DFT results

## monoclinic ZrO₂ [P2₁/c], vacancy-Ge pair (V(O)–Ge(Zr)), net charge -2, at the O lattice position having 3 Zr atoms 2.05 to 2.16 Å away
r2SCAN meta-GGA results
remark: such values missed their lab check, which had only other elements
initial-state Zr 3d binding-energy shift from the perfect crystal (one atom 2.5 Å from the defect's centre): -0.82 eV
initial-state Zr 3d binding-energy shift from the perfect crystal (one atom 2.7 Å from the defect's centre): -0.22 eV
initial-state Zr 3d binding-energy shift from the perfect crystal (one atom 4.0 Å from the defect's centre): -0.42 eV
initial-state Zr 3d binding-energy shift from the perfect crystal (one atom 4.3 Å from the defect's centre): -0.47 eV
initial-state Zr 3d binding-energy shift from the perfect crystal (one atom 4.4 Å from the defect's centre): -0.48 eV